Simulation summary

Within PBEsol ΔSCF on r²SCAN+rVV10 geometries, a surface Cu atom (bonded to 11 Cu, and to Co of the adsorbate; 1.2 Å below the adsorbate-free surface's top heavy atom) beside the adsorbed product of the step CoCp(CO)2 → Co(C5H5)(CO)* + CO* on uncovered (110) face of copper (0.93 nm⁻² coverage) (remark: its lab check passed, but had no case like this; the product may have lower forms) is found to have a core-level Cu 2p3/2 binding energy (from the Fermi level, calibrated to one measured line) of 932.70 eV and a core-level Cu 2p3/2 binding-energy shift (relative to the substrate's own line) of -0.11 eV.